First-principles data

We ran GGA-PBE on the (010) surface of PtNiSi2 [Pmc21] (11.7 Å film) and found that its E_vac − EF is 4.70 eV.
When the (110) surface of CdHgTe2 [Pmc21] (8.0 Å film) is calculated with HSE06 hybrid DFT, the EA is 3.89 eV.
When W3NbSeS3Te4 [Pm] is calculated with PBE+D3(BJ), the average distance from Se to its 3 nearest neighbors is 2.551 Å and the average distance from S to its 3 nearest neighbors is 2.423 Å.
When the Zn4CdS4Se(11-20) surface [R3m] (film 5.8 angstroms in thickness) is calculated with GGA-PBEsol, the EA is 3.77 eV.
We ran r2SCAN+rVV10 on a sheet of MgPbO2 [P4mm] (1 layer) and found that its theoretical smallest valence-to-conduction band gap at the same k-point is 3.584 eV.
When CoTiSi4 [Amm2] is calculated with GGA-PBEsol, the average DOS within approximately ±0.2 eV of the Fermi level is 0.559 states/eV per atom.
When the MnNi(10-10) surface [R-3m] (film 6.3 angstroms in thickness) is calculated with MEAM (force field), the γ_surf is 1.70 J/m2.
We ran HSE06@PBE on ordered ZnS0.5Se0.5 [R3m] and found that its theoretical largest eigenvalue gap in the neighborhood of the Fermi level is 2.517 eV and its theoretical gap between the highest occupied and lowest unoccupied levels is 2.517 eV.